Simulation summary

## splitting of surface-bound HCl into chlorine and hydrogen adatoms on the Si-terminated (021) face of TiSi2 in the C49 structure (a axis shortest, b axis longest)
rev-vdW-DF2 results
Cl-H distance in the transition state (breaking bond): 1.43 Å
magnitude of the transition state's imaginary frequency (rigid slab): 67 cm-1
net Bader charge on the adsorbate in the transition state: -0.25 e
zero-point correction to the forward barrier: -0.05 eV

## splitting of chemisorbed HCl into chlorine and hydrogen adatoms on Mo(321) pre-covered by chlorine at 9.0 atoms/nm², 1.11 nm² cell
rev-vdW-DF2 results
remark: the layer rearranges into a higher form than its reference, and a lower one may exist; the saddle is mainly another motion than the bond's breaking
Cl-H distance in the transition state (breaking bond): 1.33 Å
magnitude of the transition state's imaginary frequency (rigid slab): 311 cm-1
net Bader charge on the adsorbate in the transition state: -0.01 e
zero-point correction to the forward barrier: -0.03 eV